Calculated properties

Crystal	Symmetry	Functional	Bulk modulus B [GPa]
Ta5NbS6	P-31m, #162	GGA-PBEsol	215
Rb5KSOTe	P4mm, #99	SevenNet-l3i5 (machine-learned potential)	12
Ta4WMo	P4/mmm, #123	GGA-PBEsol	233
Ti4Ni3	P6/mmm, #191	GGA-PBEsol	169
GeSnS4	I-4, #82	GGA-PBEsol	17
FeCd2Ag	P4/mmm, #123	MACE-MPA-0 (machine-learned potential)	82
Ca2AgAu	Amm2, #38	GGA-PBEsol	46
In2Ga3As4P	I-4m2, #119	PET-MAD-S 1.6 (machine-learned potential)	61
Mo3Sb	Pm-3n, #223	HSE	251
ZrIrIn5	P4/mmm, #123	GGA-PBEsol	99
MoNiSi2	P4/nmm, #129	PET-OMat-S (machine-learned potential)	184
CdMg3ZnSTe4	Cm, #8	GGA-PBEsol	43
Sc4PAsBiSb	P2/m, #10	HSE	82
MgBiS2Br	C2/m	PET-MAD-S 1.6 (machine-learned potential)	37
La4PdPtSi6	C2, #5	MACE-MPA-0 (machine-learned potential)	88
LiGaSe2 (lithium selenogallate)	P3m1, #156	PET-OMat-S (machine-learned potential)	29
Cd3BiI3	Pm, #6	r²SCAN	12
BaYAgSTe2	Cmcm, #63	r²SCAN	45
Li2YInSeS3	Pm	PET-OMat-S+D3(BJ) (machine-learned potential)	53
InGaSe3	Cc, #9	GGA-PBEsol	27
In4BAs2PSb2	Cm, #8	GGA-PBEsol	59
HfRuNiSi2	I-4m2	HSE	206
La4Zr4BiPb3	I4mm, #107	PET-MAD-S 1.6 (machine-learned potential)	63
Mg3BiClI2	Pm, #6	GGA-PBEsol	17
BaSb2B2O7	R32	SevenNet-l3i5+D3(BJ) (machine-learned potential)	81
RbLaSe2	R-3m, #166	PET-OMAD-S (machine-learned potential)	34
Ti2MoAlC2	P3m1, #156	GGA-PBEsol	189
Hf4RhCd	P4/mmm, #123	PET-MAD-S 1.6 (machine-learned potential)	114
KHSe	R3m, #160	r²SCAN	15
Rb3LaCl6	R-3, #148	HISS	14
Cd3HgS2Se2	P3m1, #156	Stillinger-Weber (force field)	57
TaMo2	Fd-3m, #227	HISS	270